Computed values

RbCaInP2 in P-4m2, -2.4% biaxial strain in the (001) plane by MACE-MPA-0 (machine-learned potential) → energy relative to the unstrained cell 6.085 meV/atom, mean in-plane stress, positive in tension -1.271 GPa